F replacing P (F$_{\mathrm{P}}$) in tetragonal ordered In$_{0.5}$Al$_{0.5}$P in P$\bar{4}$m2 was studied in r2SCAN with HSE06 band edges, where its most positive stable charge equals 2 e.
decomposition of adsorbed W(CH$_3$)(CH) to adsorbed W(CH$_3$) and adsorbed CH on the W(110) surface was studied in RPBE//rev-vdW-DF2, where its reaction barrier measured from the adsorbed reactant equals 0.60 eV.
The added Al atom (originally bonded to 5 F) carrying 1 OH (the surface has 1 F fewer) on α-AlF$_3$(01$\bar{1}$2) with one extra AlF$_3$ formula unit (1.92 nm² slab cell) was studied in r2SCAN+rVV10, where its atoms-in-molecules (AIM) Bader charge of Al equals 2.63 e, its total ligand charge from Bader analysis equals -0.83 e, its outward relaxation of the Al atom equals -0.02 Å, its minimum Al-surface bond length equals 1.85 Å and its number of surface atoms still bonded to the Al atom equals 3.
Within GGA-PBEsol, the ledge along [001] on the (110)-oriented surface of cubic Rh in Fm$\bar{3}$m (vicinal (320), 6.7 Å terraces, step height 1 ML, no reconstruction, Rh site with CN = 7 for r$_{cut}$ = 3.20 Å) is found to have an outward relaxation perpendicular to the vicinal surface relative to the bulk-terminated position of -0.12 Å, an average change from bulk in the lengths of bonds to neighboring atoms of -2.2 % and an ε$_d$ − E$_F$ (occupied states only) of -2.41 eV.
Within HSE06-D3//r2SCAN+rVV10, CF$_2$ adsorbed on OH-terminated amorphous Ta$_2$O$_5$ (4.7 OH nm⁻²) (associative (non-dissociative) adsorption at 0.79 nm⁻²) (remark: not checked against measurements; one small patch, and a learned potential made the glass; the surface is metastable, as it has a lower form; at best metastable, as a reacted form is lower in r2SCAN+rVV10; a bond of the surface opens) is found to have an energy of adsorption, negative when adsorption is favorable of -1.36 eV.
Within r2SCAN+rVV10//rev-vdW-DF2, Ir(CH$_2$CHCH$_2$)* on N-precovered Ir(111), 5.8 N nm⁻² (slab cell with a surface area of 1.03 nm²) (remark: the same calculation in rev-vdW-DF2 missed its lab check on clean surfaces) is found to have an energy of formation from Ir(s), CH$_4$(g) and H$_2$(g) of 3.46 eV and an E$_{ads}$ − E$_{ads}$(clean surface), positive if weaker of 0.40 eV.
Within RPBE ΔSCF on r2SCAN+rVV10 geometries, a C atom (bonded to 3 H and O; one of 3 alike) of intact adsorbed Si(nPr)(OMe)3 on Ru(0001)-(2×2) with 0.25 ML of O in hcp sites (adsorbate coverage of 0.57 per nm²) (remark: not checked against measurements) is found to have a core-level C 1s binding-energy shift (relative to C bonded to 3 H and O in gaseous Si(nPr)(OMe)3, a mean over 3 such atoms, after adding the adsorbate-free surface's work function) of -0.81 eV.
Within optB88-vdW//rev-vdW-DF2, the elementary step H$_2$O* + I* → HI* + OH* on HfSi(210) with Si termination (b < c < a setting) (remark: the same calculation in rev-vdW-DF2 missed its lab check; a lower minimum lies just before the saddle) is found to have an E$_{act}$ vs. separately adsorbed reactants of 0.96 eV.
Within PBEsol on HSE06 geometries, an O vacancy with added F (charge +1; 0.3 Å into the amorphous Al2O3 from the interface; nearest its centre are F at 0.0 Å, Al at 1.8 Å and Zn at 2.1 Å) in a stack of bilayer of a-Al$_2$O$_3$ on top of a-InGaZn$_4$O$_7$ (remark: atoms' shifts narrowly missed their lab check; one small model of the interface) is found to have an initial-state contribution to the defect-induced Al 2p binding-energy shift of an atom 1.8 Å from the defect's center of 0.36 eV, an initial-state contribution to the defect-induced Zn 2p binding-energy shift of an atom 2.1 Å from the defect's center of 0.39 eV, an initial-state contribution to the defect-induced Zn 2p binding-energy shift of an atom 2.2 Å from the defect's center of 0.23 eV, an initial-state contribution to the defect-induced O 1s binding-energy shift of an atom 2.5 Å from the defect's center of 0.40 eV, an initial-state contribution to the defect-induced O 1s binding-energy shift ΔE$_B$ of an individual atom 2.8 Å from the defect center (algebraically lower of 2 distinct shifts at that distance) of 0.17 eV and an initial-state O 1s core-level shift (CLS) in binding energy due to the defect for a single atom at 2.8 Å from its centre (higher in value of 2 inequivalent sites there) of 0.30 eV.
Within LDA, Y/W co-substituted Pca2₁ ZrO$_2$ (Y on 12.5% of cation sites, W on 6.25% of cation sites) (cell relaxed to zero stress, single Zr$_{26}$Y$_4$W$_2$O$_{64}$ SQS, all units switched together through Pbcm, oxygen penetrating the cation planes) (remark: the same calculation in r2SCAN+rVV10 missed its lab check; real films switch at far lower fields) is found to have a forward intrinsic coercive field (maximum-slope estimate from the switching path) of 18.2 MV/cm and an intrinsic coercive field for backward switching, from the steepest slope of the energy path of 20.0 MV/cm.
Within r²SCAN, a Ga atom (bonded to 4 O; 3.83 Å from the defect) at interstitial H (charge +1; as a hydroxyl; nearest metals Ga at 2.3 Å, Ga at 2.4 Å, Ga at 2.6 Å, Zn at 2.6 Å and Ga at 3.1 Å) in amorphous Ga-Zn oxide (Ga:Zn = 5:1) (remark: such values missed their lab check; a learned potential made the glass) is found to have a C_Q (e²qQ/h) of ⁷¹Ga of -10.6 MHz and an asymmetry parameter of the nuclear quadrupole interaction of 0.86.
the exit-channel complex of the gas-phase SiH$_2$I$_2$ + NH$_2$ → SiHI$_2$ + NH$_3$ abstraction (S = 1/2) was studied in r2SCAN-D4//ωB97X-D3(BJ) (remark: not checked against measurements), where its enthalpy change from the free reactants at 298 K equals -117.5 kJ mol⁻¹.
SiH$_3$Cl(ads) → SiH$_3$(ads) + Cl(ads) on Si-terminated CoSi$_2$(111) at an EtCp precoverage of 3.4 nm⁻² (slab cell with a surface area of 1.49 nm²) was studied in rev-vdW-DF2 (remark: this method missed its lab check on clean surfaces' barriers; the layer has a lower arrangement that the search missed; no saddle, and the path may rise further), where its maximum energy along the proposed reaction path, relative to the adsorbed reactant equals 2.18 eV and its energy of the highest point on the proposed path relative to the gas-phase reactant equals 1.84 eV.
an adlayer of dmap on Ni/Si-terminated NiSi(010) (axes b < a < c) (1.73 nm² cell, dmap: 1-dimethylamino-2-propoxide) was studied in rev-vdW-DF2 (remark: not checked against measurements), where its adlayer formation energy per adsorbate at 4.0 nm⁻², from CH$_4$(g), H$_2$O(g), NH$_3$(g) and H$_2$(g) equals 3.39 eV.
substitutional Ti on the Nb site in amorphous Ni$_{60}$Nb$_{40}$ (site-averaged) was studied in r²SCAN (remark: a learned potential made the glass), where its electrons lost by Ti according to Bader charge analysis equals 1.28 e, its Bader region volume of the Ti atom equals 10.8 Å3, its magnetic moment of Ti equals 0.1 μB and its d$_{min}$(Ti–X), X = any neighbouring atom equals 2.54 Å.
An ordered monolayer of the amine C18H39N (R-NH2 → RNH2*, R = octadecyl) on bare Cu(110) surface was studied in BEEF-vdW on rev-vdW-DF2 geometries (remark: this kind of calculation missed its lab check), where its grafting density giving the lowest per-molecule energy (of 3.72, 4.46 and 5.58) equals 4.46 molecules/nm².
A Zn atom (bonded to 4 O; 2.48 Å from the defect) at interstitial H (charge +1; as a hydroxyl; nearest metals Ga at 2.4 Å, Zn at 2.5 Å, Ga at 3.1 Å, Ga at 3.2 Å and Ga at 3.3 Å) in amorphous In-Ga-Zn oxide (In:Ga:Zn = 1:4:1) was studied in r²SCAN (remark: such values missed their lab check; a learned potential made the glass; includes a lasting rearrangement of the glass), where its zinc-67 quadrupolar coupling C_Q equals -20.4 MHz and its asymmetry parameter of the nuclear quadrupole interaction equals 0.24.
Within binary-encounter-Bethe (BEB) theory on G0W0 levels//ωB97X-D3(BJ), gaseous NbO(OH)2 (name: dihydroxooxoniobium) (remark: not checked against measurements) is found to have a total electron-impact ionization cross section at 50 eV of 9.54 Å², a total electron-impact ionization cross section at 70 eV of 10.4 Å², a total electron-impact ionization cross section at 100 eV of 10.5 Å², a total electron-impact ionization cross section at 200 eV of 8.85 Å², a total electron-impact ionization cross section at 500 eV of 5.46 Å² and a total electron-impact ionization cross section at 1000 eV of 3.38 Å².
a single He atom inserted into amorphous Ti$_{37}$Al$_{27}$C$_{36}$ (average over simulation cells, zero-point energy not included) was studied in PBEsol on rescaled r2SCAN geometries (remark: not checked against measurements; a cell of the glass isn't fully settled; the settled glass's own saddles weren't calculated, which makes the barrier unsure; for H in metallic glasses such barriers are mostly above the measured ones; a learned potential made the glass), where its E$_a$,perm per atom (He gas reference) equals 2.67 eV.
Within r2SCAN-D4/SMD//B3LYP-D4, the aqueous reaction HF + Ti(OH)3(OSiF3) → SiF4 + Ti(OH)4 (undissociated molecules at 1 mol/L in pure water, no explicit solvent) (remark: checked against only a few measurements; the continuum hydrates HF too weakly) is found to have a change in Gibbs energy on reaction at 25 °C of 0.1 kJ mol⁻¹.
Within r2SCAN+rVV10, ZrO$_2$ with the monoclinic P21/c structure, C incorporated on 3.12% of anion sites, O-site vacancies (3.12%) providing charge compensation (unstrained Zr$_{32}$C$_2$O$_{60}$ supercell) is found to have a crystal density of 5.719 g/cm3 and an effective polar optical phonon frequency of 354 cm⁻¹.
O on As's site in zinc-blende AlAs in F-43m (net spin 1 μB at charge 0 and 0 μB at charge -1) was studied in HSE (remark: one vibration describes it poorly; such barriers missed their lab check, and real ones can be far lower), where its ΔE$_b$ for electron capture, q = 0 (classical, from potential energy curves along the configuration coordinate) equals 0.00 eV, its electron capture barrier from Marcus theory (initial charge state 0) equals 0.00 eV and its activation barrier for capture of a hole at charge -1, Marcus model equals 0.14 eV.
An O atom (bonded to 1 In, 1 Ga and 1 Zn; 2.86 Å from the defect) at an O vacancy holding one H (charge -1; as H on metal; the missing O was bonded to 4 Zn; nearest metals Zn at 1.6 Å, Zn at 1.8 Å, Zn at 1.8 Å, Zn at 2.3 Å and Zn at 3.1 Å) in amorphous In-Ga-Zn oxide (In:Ga:Zn = 1:3:6) was studied in LAK on r2SCAN geometries (remark: such values missed their lab check; a learned potential made the glass; metals trap two of the electrons, and in HSE06 such forms are almost never as stable as charge +1), where its oxygen-17 quadrupolar coupling C_Q equals 5.13 MHz.
Within r²SCAN, an O atom (bonded to 1 In and 2 Ga; 3.96 Å from the defect) at interstitial H (charge +1; as a hydroxyl; nearest metals Ga at 2.6 Å, In at 2.7 Å, In at 2.8 Å, In at 2.8 Å and Ga at 3.1 Å) in In-Ga-O in the amorphous phase (In:Ga at. ratio 2:1) (remark: such values missed their lab check; a learned potential made the glass) is found to have an oxygen-17 quadrupolar coupling C_Q of 3.12 MHz and an asymmetry parameter of the nuclear quadrupole interaction of 0.87.